1. Al₂B₆Li (P6/mmm): PBE shear modulus 122 GPa, Young's modulus 296 GPa
2. Br₅CsTl₄ (P4/mmm): HSE06, on r2SCAN+rVV10's cells HSE06 gap's slope with pressure -101.1 meV per GPa
3. Na3AgFe2O6 (P-3m1): r2SCAN+U (remark: the magnetic order is undecided) net moment 0.17 μB per atom
4. CaCrF₆Rb₂ (I4₁md): r2SCAN+U largest atomic moment 3.11 μB, magnetisation 0.28 T, lead of parallel spins over the best other order 7.8 meV per magnetic atom
5. CsPa₂RbSe₆ (P4/mmm): r2SCAN calculated band gap 1.06 eV
6. Ca₂PbS₃ (P-3m1): r2SCAN shear modulus 38 GPa, Young's modulus 94 GPa
7. BaBeI₄ (P4/nbm): r2SCAN+rVV10 volume 39.3 Å³ per atom
8. Br₄In₂Zn (P4₂/mcm): r2SCAN+rVV10 energy of formation -0.82 eV per atom
9. CrO₆Ra₂W (I4/mmm): r2SCAN+U largest atomic moment 3.07 μB, magnetisation 0.00 T, lead of parallel spins over the best other order -16 meV per magnetic atom
10. F₆TlY (Amm2): HSE06 calculated least direct gap 4.49 eV, density 7.05 g/cm³
11. As₂CuMn₂Na (P4/nmm): r2SCAN volume 18.5 Å³ per atom
12. Hg2FeWO6 (P-1): r2SCAN+U largest atomic moment 3.48 μB, magnetisation 0.00 T, lead of parallel spins over the best other order -6 meV per magnetic atom